{"compound": "Bi2CoHfO6", "space_group": "R3", "method": "r2SCAN+U", "net magnetic moment [μB/atom]": 0.00}
{"compound": "tetragonal CoSr2BaO5", "space_group": "I4/mcm", "method": "r2SCAN", "net magnetic moment [μB/atom]": 0.00}
{"compound": "rhombohedral TiSrF6", "space_group": "R3", "method": "PBE0", "net magnetic moment [μB/atom]": 0.00}
{"compound": "trigonal SnZnY", "space_group": "P3m1", "method": "r2SCAN", "net magnetic moment [μB/atom]": 0.00}